| compound | space group | system | method | remark | result |
|---|---|---|---|---|---|
| tetragonal Al$_3$FeSi$_2$ | I4cm | - | HSE06 | - | density of states within about 0.4 eV of the Fermi level 0.176 states/eV per atom |
| rhombohedral SnSbAs$_2$ | R3m | Pb on the Sb site (PbSb), 1 in 7 | GAM | - | density of states within about 0.4 eV of the Fermi level 0.406 states/eV per atom |
| tetragonal Pd$_9$VNb$_2$ | P4/mmm | neutral missing Pd atom (Va$_{\mathrm{Pd}}$) (site 1 of 4), 24-atom cell, from the pure elements | PBEsol | - | formation energy 2.42 eV |
| monoclinic Be$_2$Si$_2$NAs$_3$ | C2 | - | evGW@r2SCAN | - | onset of strong absorption (10 per μm) 2.933 eV; reflectance at 589 nm 29.23 %; refractive index at 589 nm 3.354; extinction coefficient at 589 nm 0.036; refractive index at 193 nm 2.449; extinction coefficient at 193 nm 2.750 |
| LiCd2GaSe4 | I-42m | - | PBEsol | - | bulk modulus 45 GPa |
| GaLiSi$_2$O$_6$ clinopyroxene | C2/c | - | LDA | doubtful: it includes the strain energy of another functional's geometry | formation energy -2.85 eV/atom |
| Mg2BeTeSeS | Cm, monoclinic | - | HSE06 | doubtful | hole mass (harmonic mean over directions) 0.550 m_e |
| tetragonal Sc$_8$As$_3$PSb$_4$ | I4/mmm | - | HSE06 | - | theoretical band gap 0.00 eV |